Relaxed structures from a DFT study of Cu substituting for Si at the coincidence interface of Si-terminated CoSi2(111) with bcc Ta(110)

They can include metastable forms and reference structures, such as a clean host or a free molecule. Learned potentials proposed many of the starting structures, and made any amorphous part.

A periodic cell (Co40CuSi79Ta64), relaxed in r2SCAN with the first 46 atoms held:
184
Lattice="-7.5171 6.51 0 -11.2757 -6.51 0 -0.9638 0.3663 21.6601" pbc="T T T"
Co -14.222 -3.535 0.444
Co -8.584 -0.28 0.444
Si -12.315 -4.67 0.644
Si -6.677 -1.415 0.644
Si -8.768 -4.629 0.677
Si -3.13 -1.374 0.677
Si -12.531 1.862 0.696
Si -6.893 5.117 0.696
Si -10.67 -1.389 0.8
Si -14.338 -1.29 0.833
Si -5.032 1.866 0.8
Si -8.7 1.965 0.833
Ta -9.664 -2.753 18.799
Ta -4.026 0.502 18.799
Ta -12.078 1.443 18.819
Ta -6.44 4.698 18.819
Ta -12.563 -4.245 18.931
Ta -6.924 -0.99 18.931
Ta -17.401 0.978 18.903
Ta -14.606 2.638 18.903
Ta -11.763 4.233 18.903
Ta -8.968 5.893 18.903
Ta -15.198 -3.142 18.991
Ta -12.2 -1.425 18.959
Ta -14.822 -0.315 18.952
Ta -9.559 0.113 18.991
Ta -6.562 1.83 18.959
Ta -9.183 2.94 18.952
Si -11.538 -5.493 20.914
Si -13.61 -2.161 20.919
Si -5.9 -2.238 20.914
Si -7.972 1.094 20.919
Si -15.421 1.192 20.938
Si -9.783 4.447 20.938
Si -9.727 -1.806 21.067
Si -11.273 0.977 21.098
Si -4.089 1.449 21.067
Si -5.635 4.232 21.098
Co -11.519 -3.186 21.329
Co -5.881 0.069 21.329
Co -7.893 -3.146 21.434
Co -13.409 0.112 21.387
Co -2.255 0.109 21.434
Co -7.771 3.367 21.387
Co -17.198 -0.037 21.517
Co -11.56 3.218 21.517
Si -10.666 -3.509 2.189
Si -6.933 -3.501 2.169
Si -16.312 -0.276 2.227
Si -1.296 -0.254 2.172
Si -12.562 -0.227 2.239
Si -5.02 -0.241 2.177
Si -10.679 2.994 2.221
Si -6.918 3.011 2.232
Si -14.557 -3.441 2.575
Si -8.928 -0.199 2.573
Co -12.606 -4.552 2.913
Co -8.811 -4.595 2.94
Co -6.946 -1.279 2.883
Co -3.179 -1.327 2.942
Co -12.588 1.95 2.983
Co -6.956 5.172 2.97
Co -10.775 -1.373 3.065
Co -14.438 -1.27 3.127
Co -5.11 1.895 3.077
Co -8.817 1.985 3.11
Si -10.702 -5.674 3.711
Si -8.806 -2.435 3.752
Si -5.077 -2.4 3.765
Si -3.191 0.82 3.826
Si -14.448 0.885 3.831
Si -10.753 0.865 3.849
Si -8.822 4.134 3.834
Si -12.6 -2.413 3.919
Si -6.955 0.858 3.875
Si -5.101 4.131 3.856
Si -6.931 -1.298 5.233
Si -3.195 -1.336 5.189
Si -12.608 -4.613 5.272
Si -8.769 -4.606 5.251
Si -10.73 -1.338 5.348
Si -12.591 1.944 5.314
Si -6.956 5.153 5.294
Si -14.453 -1.314 5.418
Si -8.845 1.948 5.386
Si -5.081 1.937 5.362
Co -10.69 -5.693 5.983
Co -8.745 -2.383 6.027
Co -5.069 -2.371 6.122
Co -10.731 0.799 6.15
Co -6.978 0.849 6.187
Co -3.194 0.809 6.2
Co -14.435 0.875 6.164
Co -8.868 4.134 6.194
Co -5.082 4.104 6.163
Co -12.593 -2.49 6.273
Si -10.588 -3.535 6.557
Si -5.14 -0.208 6.812
Si -1.217 -0.189 6.828
Si -10.744 2.909 6.832
Si -6.966 -3.479 6.913
Si -16.353 -0.196 6.879
Si -12.603 -0.247 6.95
Si -8.861 -0.247 6.894
Si -6.956 3.032 6.932
Si -14.532 -3.51 6.983
Cu -3.143 -1.324 7.679
Si -10.831 -5.697 8.303
Si -8.864 -2.358 8.29
Si -5.236 -2.476 8.424
Si -14.508 0.941 8.433
Si -10.722 0.878 8.436
Si -7.062 0.865 8.388
Si -5.104 4.165 8.422
Si -12.87 -2.309 8.505
Si -3.137 0.951 8.518
Si -8.681 4.07 8.496
Co -10.969 -3.44 8.683
Co -16.448 -0.06 9.231
Co -10.761 3.194 9.168
Co -12.58 -0.2 9.341
Co -8.829 -0.21 9.348
Co -7.101 -3.444 9.412
Co -1.419 -0.322 9.399
Co -6.828 2.896 9.376
Co -14.657 -3.436 9.474
Co -4.452 -0.685 9.635
Si -9.236 -4.327 9.68
Si -10.713 -1.519 9.685
Si -12.543 1.975 9.836
Si -8.951 2.069 9.82
Si -12.519 -4.49 9.853
Si -14.596 -1.107 9.863
Si -6.735 -1.137 9.937
Si -5.08 1.458 9.86
Si -6.877 5.155 9.86
Ta -2.788 1.335 11.738
Ta -10.446 5.033 11.713
Ta -10.981 -3.441 11.758
Ta -8.331 -1.878 11.804
Ta -18.895 0.246 11.783
Ta -13.236 3.517 11.801
Ta -7.905 3.837 11.83
Ta -13.627 -2.345 11.864
Ta -16.27 -1.022 11.873
Ta -10.864 -0.549 11.946
Ta -13.436 0.56 11.858
Ta -7.994 0.944 11.857
Ta -10.655 2.249 11.857
Ta -5.422 -0.159 12.016
Ta -15.964 1.77 11.962
Ta -5.313 2.759 11.971
Ta -9.008 5.88 14.14
Ta -12.509 -4.302 14.153
Ta -15.085 -3.065 14.245
Ta -9.691 -2.673 14.199
Ta -12.28 -1.453 14.222
Ta -14.861 -0.236 14.244
Ta -9.45 0.191 14.247
Ta -4.036 0.613 14.244
Ta -17.46 0.985 14.195
Ta -12.038 1.4 14.225
Ta -14.606 2.632 14.236
Ta -9.239 3.04 14.21
Ta -11.807 4.265 14.174
Ta -6.429 4.657 14.212
Ta -6.901 -1.05 14.253
Ta -6.659 1.809 14.251
Ta -11.123 -3.499 16.515
Ta -8.274 -1.863 16.547
Ta -5.48 -0.235 16.54
Ta -18.853 0.173 16.504
Ta -13.458 0.566 16.543
Ta -2.627 1.403 16.53
Ta -16.033 1.8 16.533
Ta -10.626 2.224 16.545
Ta -13.199 3.436 16.531
Ta -7.824 3.822 16.531
Ta -10.386 5.069 16.516
Ta -13.686 -2.271 16.577
Ta -16.266 -1.037 16.557
Ta -10.869 -0.644 16.556
Ta -8.053 0.983 16.594
Ta -5.233 2.621 16.57

A periodic cell (Co40CuSi79Ta64), relaxed in r2SCAN with the first 46 atoms held:
184
Lattice="-7.5171 6.51 0 -11.2757 -6.51 0 -0.9638 0.3663 21.6601" pbc="T T T"
Co -14.222 -3.535 0.444
Co -8.584 -0.28 0.444
Si -12.315 -4.67 0.644
Si -6.677 -1.415 0.644
Si -8.768 -4.629 0.677
Si -3.13 -1.374 0.677
Si -12.531 1.862 0.696
Si -6.893 5.117 0.696
Si -10.67 -1.389 0.8
Si -14.338 -1.29 0.833
Si -5.032 1.866 0.8
Si -8.7 1.965 0.833
Ta -9.664 -2.753 18.799
Ta -4.026 0.502 18.799
Ta -12.078 1.443 18.819
Ta -6.44 4.698 18.819
Ta -12.563 -4.245 18.931
Ta -6.924 -0.99 18.931
Ta -17.401 0.978 18.903
Ta -14.606 2.638 18.903
Ta -11.763 4.233 18.903
Ta -8.968 5.893 18.903
Ta -15.198 -3.142 18.991
Ta -12.2 -1.425 18.959
Ta -14.822 -0.315 18.952
Ta -9.559 0.113 18.991
Ta -6.562 1.83 18.959
Ta -9.183 2.94 18.952
Si -11.538 -5.493 20.914
Si -13.61 -2.161 20.919
Si -5.9 -2.238 20.914
Si -7.972 1.094 20.919
Si -15.421 1.192 20.938
Si -9.783 4.447 20.938
Si -9.727 -1.806 21.067
Si -11.273 0.977 21.098
Si -4.089 1.449 21.067
Si -5.635 4.232 21.098
Co -11.519 -3.186 21.329
Co -5.881 0.069 21.329
Co -7.893 -3.146 21.434
Co -13.409 0.112 21.387
Co -2.255 0.109 21.434
Co -7.771 3.367 21.387
Co -17.198 -0.037 21.517
Co -11.56 3.218 21.517
Si -10.671 -3.485 2.185
Si -6.95 -3.493 2.169
Si -16.328 -0.256 2.226
Si -12.576 -0.223 2.234
Si -5.036 -0.228 2.187
Si -1.314 -0.235 2.174
Si -10.695 3.005 2.223
Si -6.942 3.034 2.235
Si -14.586 -3.423 2.571
Si -8.954 -0.169 2.57
Co -8.83 -4.573 2.949
Co -12.616 -4.509 2.867
Co -6.981 -1.259 2.856
Co -3.196 -1.315 2.953
Co -12.608 1.943 2.963
Co -6.972 5.197 2.964
Co -14.463 -1.257 3.125
Co -10.786 -1.346 3.073
Co -5.141 1.915 3.061
Co -8.836 2.006 3.112
Si -10.733 -5.652 3.711
Si -5.097 -2.395 3.716
Si -8.826 -2.409 3.763
Si -3.194 0.845 3.768
Si -14.471 0.899 3.826
Si -8.839 4.155 3.836
Si -12.616 -2.381 3.91
Si -10.766 0.9 3.864
Si -6.981 0.875 3.868
Si -5.132 4.151 3.863
Si -12.607 -4.56 5.215
Si -6.957 -1.301 5.201
Si -8.812 -4.576 5.257
Si -3.195 -1.315 5.273
Si -12.63 1.933 5.295
Si -5.116 1.989 5.347
Si -6.995 5.181 5.301
Si -14.49 -1.289 5.412
Si -10.75 -1.261 5.364
Si -8.858 1.978 5.407
Co -10.756 -5.672 5.999
Co -5.123 -2.427 6.012
Co -8.79 -2.323 6.051
Co -6.968 0.831 6.131
Co -3.163 0.923 6.057
Co -14.492 0.885 6.157
Co -10.76 0.891 6.173
Co -5.123 4.144 6.174
Co -8.861 4.152 6.167
Co -12.608 -2.438 6.259
Si -10.621 -3.496 6.538
Si -5.029 -0.231 6.577
Si -14.562 -3.459 6.939
Si -7.011 -3.459 6.891
Si -16.412 -0.169 6.894
Si -12.633 -0.199 6.947
Si -1.372 -0.201 6.891
Si -10.769 3.078 6.896
Si -8.883 -0.169 6.976
Si -7.007 3.019 6.971
Si -10.879 -5.661 8.286
Si -5.24 -2.419 8.302
Si -8.938 -2.298 8.319
Si -3.278 0.954 8.332
Si -10.815 0.922 8.441
Si -14.565 0.967 8.418
Si -8.915 4.215 8.431
Si -5.173 4.225 8.437
Si -12.93 -2.278 8.475
Cu -7.334 0.995 8.486
Co -11.031 -3.43 8.655
Co -5.304 -0.206 8.718
Co -12.661 -0.184 9.344
Co -16.491 -0.004 9.265
Co -10.848 3.201 9.26
Co -7.147 -3.431 9.393
Co -1.489 -0.173 9.399
Co -6.962 3.162 9.4
Co -14.691 -3.389 9.46
Co -9.123 -0.224 9.514
Si -9.295 -4.281 9.685
Si -10.869 -1.567 9.728
Si -3.593 -1.073 9.675
Si -5.224 1.711 9.698
Si -6.969 -1.133 9.835
Si -12.645 1.991 9.831
Si -8.975 2.133 9.81
Si -6.997 5.294 9.84
Si -12.594 -4.417 9.863
Si -14.65 -1.076 9.869
Ta -10.992 -3.456 11.803
Ta -13.619 -2.347 11.839
Ta -8.336 -1.94 11.813
Ta -5.332 -0.204 11.768
Ta -18.885 0.235 11.844
Ta -7.966 0.891 11.791
Ta -2.705 1.341 11.826
Ta -10.64 2.187 11.847
Ta -13.233 3.483 11.822
Ta -16.307 -1.071 11.868
Ta -13.449 0.538 11.872
Ta -15.984 1.715 11.949
Ta -7.803 3.777 11.852
Ta -10.865 -0.585 11.979
Ta -5.222 2.662 11.976
Ta -10.33 4.982 11.962
Ta -12.499 -4.314 14.197
Ta -9.679 -2.689 14.215
Ta -12.277 -1.473 14.23
Ta -6.852 -1.063 14.184
Ta -14.858 -0.256 14.243
Ta -9.419 0.157 14.241
Ta -4.041 0.564 14.213
Ta -17.441 0.964 14.219
Ta -12.026 1.371 14.229
Ta -6.641 1.772 14.22
Ta -14.603 2.613 14.221
Ta -9.217 2.992 14.235
Ta -11.802 4.218 14.212
Ta -6.396 4.619 14.237
Ta -8.966 5.865 14.233
Ta -15.066 -3.094 14.253
Ta -11.112 -3.503 16.527
Ta -8.26 -1.869 16.537
Ta -5.475 -0.251 16.525
Ta -18.837 0.167 16.532
Ta -13.451 0.553 16.545
Ta -2.625 1.389 16.544
Ta -16.02 1.796 16.536
Ta -13.197 3.421 16.529
Ta -7.816 3.804 16.545
Ta -10.385 5.05 16.536
Ta -13.68 -2.282 16.586
Ta -16.252 -1.055 16.559
Ta -10.859 -0.656 16.562
Ta -8.043 0.969 16.578
Ta -10.613 2.199 16.557
Ta -5.225 2.597 16.563

A slab (Co40CuSi79Ta64), relaxed in r2SCAN with the first 46 atoms held:
184
Lattice="-7.5171 6.51 0 -11.2757 -6.51 0 0 0 32.52" pbc="T T F"
Ta -9.664 -2.753 13.342
Ta -4.026 0.502 13.342
Ta -9.884 -5.532 13.446
Ta -7.089 -3.872 13.446
Ta -4.246 -2.277 13.446
Ta -1.451 -0.617 13.446
Ta -12.078 1.443 13.362
Ta -6.44 4.698 13.362
Ta -12.563 -4.245 13.474
Ta -12.2 -1.425 13.501
Ta -6.924 -0.99 13.474
Ta -14.822 -0.315 13.495
Ta -9.559 0.113 13.534
Ta -6.562 1.83 13.501
Ta -9.183 2.94 13.495
Ta -3.922 3.368 13.534
Si -11.538 -5.493 15.456
Si -13.61 -2.161 15.462
Si -5.9 -2.238 15.456
Si -7.972 1.094 15.462
Si -15.421 1.192 15.481
Si -9.783 4.447 15.481
Si -9.727 -1.806 15.61
Si -11.273 0.977 15.641
Si -4.089 1.449 15.61
Si -5.635 4.232 15.641
Co -11.519 -3.186 15.871
Co -13.409 0.112 15.93
Co -5.881 0.069 15.871
Co -7.771 3.367 15.93
Co -7.893 -3.146 15.977
Co -2.255 0.109 15.977
Co -17.198 -0.037 16.06
Co -11.56 3.218 16.06
Co -9.548 0.086 16.647
Co -3.91 3.341 16.647
Si -13.279 -4.304 16.847
Si -7.641 -1.049 16.847
Si -9.732 -4.263 16.88
Si -4.094 -1.008 16.88
Si -13.495 2.228 16.899
Si -7.856 5.483 16.899
Si -11.634 -1.023 17.003
Si -15.302 -0.924 17.036
Si -5.996 2.232 17.003
Si -9.663 2.331 17.036
Ta -11.328 -6.34 6.5
Ta -8.504 -4.713 6.5
Ta -11.089 -3.485 6.502
Ta -5.691 -3.085 6.5
Ta -13.674 -2.27 6.51
Ta -8.273 -1.862 6.499
Ta -2.866 -1.458 6.5
Ta -16.259 -1.053 6.503
Ta -10.856 -0.642 6.509
Ta -5.451 -0.23 6.502
Ta -13.435 0.574 6.503
Ta -8.036 0.985 6.51
Ta -2.635 1.393 6.5
Ta -10.621 2.202 6.503
Ta -5.218 2.613 6.509
Ta -7.797 3.829 6.503
Ta -9.916 -5.527 8.751
Ta -12.503 -4.304 8.758
Ta -7.096 -3.9 8.752
Ta -15.084 -3.084 8.772
Ta -9.684 -2.674 8.755
Ta -4.278 -2.272 8.751
Ta -12.268 -1.458 8.771
Ta -6.865 -1.049 8.758
Ta -1.458 -0.645 8.752
Ta -14.851 -0.241 8.763
Ta -9.447 0.171 8.772
Ta -4.046 0.581 8.755
Ta -12.029 1.385 8.759
Ta -6.63 1.797 8.771
Ta -9.213 3.014 8.763
Ta -6.391 4.641 8.759
Ta -11.319 -6.34 11.081
Ta -8.505 -4.711 11.079
Ta -11.114 -3.496 11.08
Ta -5.681 -3.085 11.081
Ta -13.685 -2.274 11.135
Ta -8.262 -1.864 11.089
Ta -2.867 -1.455 11.079
Ta -16.25 -1.046 11.1
Ta -10.862 -0.646 11.106
Ta -5.477 -0.241 11.081
Ta -13.451 0.56 11.087
Ta -8.047 0.981 11.135
Ta -2.625 1.391 11.089
Ta -10.612 2.209 11.1
Ta -5.225 2.609 11.105
Ta -7.814 3.815 11.087
Si -11.635 -3.124 18.397
Si -7.907 -3.13 18.376
Si -17.288 0.115 18.428
Si -13.527 0.142 18.441
Si -5.997 0.127 18.394
Si -2.269 0.123 18.379
Si -11.648 3.369 18.427
Si -7.888 3.396 18.44
Si -9.88 0.188 18.773
Si -4.244 3.436 18.774
Co -13.563 -4.178 19.083
Co -9.791 -4.21 19.146
Co -4.154 -0.958 19.148
Co -7.929 -0.92 19.088
Co -13.56 2.316 19.164
Co -7.922 5.569 19.165
Co -11.719 -0.98 19.263
Co -15.416 -0.891 19.296
Co -6.087 2.268 19.263
Co -9.775 2.368 19.305
Si -11.686 -5.28 19.94
Si -6.045 -2.025 19.936
Si -9.787 -2.066 19.974
Si -13.559 -2.043 20.04
Si -4.145 1.191 19.977
Si -15.433 1.269 19.986
Si -11.714 1.255 20.026
Si -9.793 4.531 19.994
Si -6.077 4.507 20.024
Si -7.92 1.215 20.053
Si -13.554 -4.197 21.469
Si -9.8 -4.199 21.487
Si -7.921 -0.947 21.467
Si -4.153 -0.934 21.489
Si -13.571 2.315 21.507
Si -7.928 5.575 21.51
Si -11.7 -0.95 21.567
Si -15.449 -0.941 21.586
Si -9.807 2.319 21.594
Si -6.053 2.307 21.566
Co -11.686 -5.267 22.234
Co -6.045 -2.014 22.231
Co -13.571 -2.048 22.314
Co -9.791 -2.027 22.266
Co -15.447 1.239 22.281
Co -11.7 1.23 22.306
Co -7.929 1.198 22.337
Co -4.146 1.236 22.264
Co -9.805 4.498 22.292
Co -6.061 4.478 22.303
Si -7.915 -3.104 23.019
Si -6.017 0.141 23.022
Si -11.679 -3.114 23.061
Si -13.574 0.138 23.07
Si -9.822 0.133 23.052
Si -17.335 0.156 23.057
Si -2.281 0.157 23.056
Si -11.694 3.41 23.053
Si -7.932 3.396 23.08
Si -4.179 3.394 23.091
Si -11.687 -5.282 24.556
Si -13.584 -2.028 24.604
Si -9.834 -2.034 24.583
Si -6.029 -2.029 24.559
Si -15.45 1.242 24.585
Si -11.693 1.224 24.608
Si -4.166 1.237 24.573
Si -7.939 1.258 24.644
Si -9.804 4.503 24.593
Si -6.048 4.497 24.599
Co -11.703 -3.124 25.345
Co -7.93 -3.108 25.285
Co -9.836 0.144 25.322
Co -17.321 0.153 25.346
Co -6.031 0.154 25.285
Co -2.286 0.164 25.346
Co -11.682 3.399 25.336
Co -13.586 0.152 25.352
Co -7.932 3.433 25.362
Co -4.178 3.397 25.385
Si -13.575 -4.194 26.033
Si -9.822 -4.204 25.974
Si -11.727 -0.951 25.983
Si -15.457 -0.94 26.02
Si -4.152 -0.928 25.966
Si -13.572 2.313 25.973
Si -9.814 2.337 25.991
Si -6.048 2.329 25.993
Si -7.928 5.604 26.014
Cu -7.922 -0.934 26.054

A slab (Co40CuSi79Ta64), relaxed in r2SCAN with the first 46 atoms held:
184
Lattice="-7.5171 6.51 0 -11.2757 -6.51 0 0 0 32.52" pbc="T T F"
Ta -9.664 -2.753 13.342
Ta -4.026 0.502 13.342
Ta -9.884 -5.532 13.446
Ta -7.089 -3.872 13.446
Ta -4.246 -2.277 13.446
Ta -1.451 -0.617 13.446
Ta -12.078 1.443 13.362
Ta -6.44 4.698 13.362
Ta -12.563 -4.245 13.474
Ta -12.2 -1.425 13.501
Ta -6.924 -0.99 13.474
Ta -14.822 -0.315 13.495
Ta -9.559 0.113 13.534
Ta -6.562 1.83 13.501
Ta -9.183 2.94 13.495
Ta -3.922 3.368 13.534
Si -11.538 -5.493 15.456
Si -13.61 -2.161 15.462
Si -5.9 -2.238 15.456
Si -7.972 1.094 15.462
Si -15.421 1.192 15.481
Si -9.783 4.447 15.481
Si -9.727 -1.806 15.61
Si -11.273 0.977 15.641
Si -4.089 1.449 15.61
Si -5.635 4.232 15.641
Co -11.519 -3.186 15.871
Co -13.409 0.112 15.93
Co -5.881 0.069 15.871
Co -7.771 3.367 15.93
Co -7.893 -3.146 15.977
Co -2.255 0.109 15.977
Co -17.198 -0.037 16.06
Co -11.56 3.218 16.06
Co -9.548 0.086 16.647
Co -3.91 3.341 16.647
Si -13.279 -4.304 16.847
Si -7.641 -1.049 16.847
Si -9.732 -4.263 16.88
Si -4.094 -1.008 16.88
Si -13.495 2.228 16.899
Si -7.856 5.483 16.899
Si -11.634 -1.023 17.003
Si -15.302 -0.924 17.036
Si -5.996 2.232 17.003
Si -9.663 2.331 17.036
Ta -11.329 -6.34 6.5
Ta -8.505 -4.713 6.501
Ta -11.089 -3.485 6.503
Ta -5.691 -3.085 6.501
Ta -13.675 -2.271 6.511
Ta -8.273 -1.862 6.5
Ta -2.866 -1.458 6.501
Ta -16.26 -1.053 6.504
Ta -10.856 -0.642 6.51
Ta -5.451 -0.23 6.503
Ta -13.435 0.574 6.503
Ta -8.036 0.985 6.511
Ta -2.635 1.392 6.5
Ta -10.622 2.201 6.504
Ta -5.218 2.613 6.51
Ta -7.797 3.829 6.503
Ta -9.917 -5.527 8.751
Ta -12.504 -4.304 8.758
Ta -7.097 -3.9 8.752
Ta -15.085 -3.084 8.772
Ta -9.685 -2.674 8.755
Ta -4.279 -2.272 8.751
Ta -12.268 -1.458 8.771
Ta -6.866 -1.049 8.758
Ta -1.458 -0.645 8.753
Ta -14.852 -0.242 8.763
Ta -9.447 0.171 8.772
Ta -4.047 0.581 8.755
Ta -12.029 1.385 8.759
Ta -6.63 1.797 8.771
Ta -9.214 3.013 8.763
Ta -6.391 4.64 8.759
Ta -11.319 -6.339 11.082
Ta -8.505 -4.71 11.08
Ta -11.114 -3.496 11.081
Ta -5.681 -3.085 11.082
Ta -13.685 -2.275 11.136
Ta -8.262 -1.864 11.09
Ta -2.867 -1.455 11.08
Ta -16.25 -1.046 11.1
Ta -10.863 -0.646 11.107
Ta -5.477 -0.241 11.081
Ta -13.452 0.56 11.088
Ta -8.048 0.981 11.136
Ta -2.625 1.391 11.091
Ta -10.612 2.209 11.1
Ta -5.225 2.609 11.105
Ta -7.814 3.815 11.088
Si -11.637 -3.126 18.391
Si -7.914 -3.129 18.366
Si -17.293 0.114 18.432
Si -13.529 0.142 18.446
Si -5.997 0.123 18.386
Si -2.276 0.117 18.383
Si -11.646 3.363 18.427
Si -7.89 3.395 18.437
Si -9.897 0.194 18.771
Si -4.255 3.418 18.773
Co -13.561 -4.18 19.079
Co -7.947 -0.913 19.052
Co -9.794 -4.202 19.158
Co -4.165 -0.967 19.165
Co -13.571 2.326 19.17
Co -7.927 5.565 19.171
Co -11.72 -0.985 19.274
Co -15.42 -0.904 19.291
Co -6.099 2.256 19.271
Co -9.774 2.363 19.319
Si -11.688 -5.288 19.948
Si -6.053 -2.024 19.948
Si -13.565 -2.052 20.048
Si -9.799 -2.066 19.991
Si -4.14 1.19 19.979
Si -15.438 1.254 19.979
Si -11.729 1.259 20.027
Si -9.795 4.527 20.009
Si -6.083 4.501 20.029
Si -7.927 1.22 20.076
Si -7.929 -0.959 21.328
Si -13.532 -4.203 21.457
Si -9.804 -4.208 21.492
Si -4.152 -0.952 21.5
Si -13.595 2.317 21.503
Si -7.937 5.566 21.52
Si -15.452 -0.999 21.588
Si -11.7 -0.957 21.569
Si -9.799 2.31 21.6
Si -6.059 2.284 21.564
Co -11.672 -5.267 22.249
Co -13.545 -2.068 22.326
Co -9.733 -2.002 22.323
Co -6.12 -1.984 22.29
Co -15.459 1.166 22.266
Co -4.1 1.246 22.259
Co -11.747 1.261 22.302
Co -6.081 4.436 22.31
Co -9.814 4.472 22.316
Co -7.932 1.109 22.397
Si -7.925 -3.259 22.972
Si -9.947 0.192 22.998
Si -5.9 0.193 22.971
Si -11.674 -3.127 23.1
Si -17.343 0.116 23.06
Si -13.584 0.115 23.072
Si -2.266 0.145 23.067
Si -11.711 3.413 23.086
Si -7.939 3.372 23.118
Si -4.172 3.389 23.099
Cu -7.933 -0.955 23.919
Si -11.696 -5.303 24.573
Si -5.934 -2.105 24.635
Si -13.591 -2.046 24.615
Si -15.45 1.237 24.591
Si -11.666 1.202 24.628
Si -4.183 1.217 24.585
Si -9.799 4.492 24.618
Si -6.056 4.491 24.607
Si -9.941 -2.115 24.653
Si -7.94 1.361 24.72
Co -7.935 -3.055 25.225
Co -9.76 0.079 25.249
Co -6.107 0.102 25.213
Co -17.313 0.144 25.349
Co -11.738 -3.158 25.424
Co -13.578 0.148 25.351
Co -2.303 0.154 25.361
Co -11.652 3.36 25.403
Co -4.188 3.376 25.395
Co -7.933 3.457 25.435
Si -9.815 -4.239 25.985
Si -15.451 -0.954 26.011
Si -11.734 -0.952 25.986
Si -4.162 -0.924 25.969
Si -13.588 2.285 25.97
Si -9.81 2.294 26.031
Si -6.03 2.307 26.002
Si -13.61 -4.218 26.074
Si -7.927 5.627 26.052
